Simulation summary

Within DFT-r2SCAN, trigonal Ca2SrTe3 (P-3m1, No. 164) is found to have a computed smallest direct gap of 2.945 eV.
monoclinic ScPSe3 (P21/m, No. 11) was studied in r2SCAN0, where its computed smallest direct gap equals 1.510 eV.
Within evGW0@r2SCAN, Ba3STe2 (P-3m1) is found to have a computed smallest direct gap of 3.356 eV.
orthorhombic ZnSr2O3 (Pnma, No. 62) (+2% (100) biaxial strain, out-of-plane dimension fixed) was studied in DFT-PBEsol, where its computed smallest direct gap equals 2.475 eV.